DFT results

r²SCAN+rVV10 gives In<sub>2</sub>SbSe<sub>2</sub> (#12) a bulk modulus K of 31 GPa.